DFT results

## a-InGaZnO4 (cooling rate 270 K/ps), Zn atom (neighbours O at 1.89, 1.94 and 2.07 Å; H at 1.71 Å; nearest metal Ga at 2.66 Å; 1.71 Å from the defect) at interstitial H (charge -1; as H on metal; nearest metals Zn at 1.7 Å, In at 1.8 Å, Zn at 2.9 Å, Ga at 3.2 Å and In at 3.4 Å)
r2SCAN ΔSCF results
remark: not checked against measurements; a learned potential made the glass; usually not the lowest form at this charge; includes a lasting rearrangement of the glass; without the cell's charged background, about 0.2 eV higher per unit of positive charge
EB(Zn 2p) − ⟨EB(Zn 2p, defect-free film)⟩: 0.60 eV